Simulation summary

Calculations on Ag8S (Immm) (started as Imm2) with MACE-MPA-0 (machine-learned potential) yield a relative energy E_rel (reference: Immm structure) of 0.000 meV/atom.